Simulation summary

| Crystal | Space group | System | Functional | Result | experiment |
|---|---|---|---|---|---|
| Re<sub>2</sub>FeSi | Imm2, no. 44 | (112)-oriented surface | r2SCAN | adsorption energy of whole NH3 in r2SCAN -1.02 eV | - |
| SrLaGaO<sub>4</sub> | P2<sub>1</sub>2<sub>1</sub>2<sub>1</sub>, no. 19 | - | a fit to the RPA's screening (on r²SCAN's bands) | inverse range of the screening 1.40 Å⁻¹ | - |
| LaY<sub>15</sub>Si<sub>16</sub> | Cmm2, no. 35 | - | r2SCAN | calculated band gap 0.00 eV | - |
| ZnBe<sub>3</sub>O<sub>4</sub> | I-42m, no. 121 | ion: H, by: interstitial, charge: 0, directions: 1 | r²SCAN (on a learned potential's structures, which DFT didn't relax again where its forces were small, with any size correction from that potential's own relaxations) | migration barrier for interstitial H in a neutral cell along the easiest path 0.34 eV | - |
| Bi<sub>2</sub>Sn<sub>4</sub>Se<sub>7</sub> | C2/m, no. 12 | - | r²SCAN+rVV10 | shear modulus 20 GPa; Young's modulus 51 GPa | - |
| Ti6PdGaN2 | Amm2 | (013) surface, slab: large | r2SCAN | adsorption energy of H by r2SCAN -1.15 eV; adsorption energy of OH by r2SCAN -2.504 eV; adsorption energy of H less that of OH by r2SCAN 1.36 eV | - |
| CaTaN<sub>2</sub> | R-3m, no. 166 | neutral nitrogen vacancy, under nitrogen-rich conditions | r2SCAN | formation energy 3.82 eV | - |
| Ag<sub>3</sub>SbS<sub>4</sub> | Pmn2<sub>1</sub>, no. 31 | fluorine interstitial | the study of a defect in HSE06 (with r²SCAN's lattice and size correction) | defect's acceptor level by HSE06, above the valence-band top 0.17 eV; defect's deepest level by HSE06, from the nearer band edge 0.17 eV | - |
| Pd12InBi3 | P4/mmm | - | r2SCAN | formation energy -0.30 eV/atom | - |
| Ru<sub>2</sub>Rh | Cmcm, no. 63 | - | r2SCAN | net magnetic moment 0.00 μB/atom | - |
| CuPt-ordered GaAs<sub>0.5</sub>P<sub>0.5</sub> | - | - | HSE06 | calculated least direct gap 1.86 eV | GaAs0.5P0.5 (alloy, F-43m): smallest direct gap 2.04 eV (polycrystal, 1e+17 carriers per cm³, 300 K, electroreflectance) |
| Ta3AsTe3 | P63/m | (10-10) surface | r2SCAN | surface energy 0.69 J/m2 | - |
| Cs2HfSe3 | Cmcm | (100) surface | r²SCAN+rVV10 | ionization energy 3.70 eV | - |
| BaSr15Cu8O24 | C2 | - | r²SCAN+U | shear modulus 59 GPa; Young's modulus 150 GPa | - |
| ordered Mg<sub>0.5</sub>Hg<sub>0.5</sub>S | P-4m2, no. 115 | - | G₀W₀@r²SCAN | calculated band gap by G0W0 2.46 eV | - |
| PuMnAl<sub>2</sub> | Cmcm, no. 63 | (100)-oriented surface | r2SCAN | adsorption energy of F by r2SCAN -2.436 eV | - |